Simulation summary

Within r2SCAN+rVV10, RbK(OH)Br (P2₁/m, no. 11) is found to have an electron mass (at 8° from a) of 0.40 m_e, an electron mass (along b) of 0.42 m_e and an electron mass (at 8° from the normal to the ab plane) of 0.43 m_e.
Within r2SCAN meta-GGA, YHfNi (P4/nmm, no. 129) is found to have a resistivity times mean free path along worst axis of 15.9 ×10⁻¹⁶ Ω m².